DFT results

calcium-ferrite-type CaGa2O4 (space group Pnma) | HSE06 | theoretical band gap 5.16 eV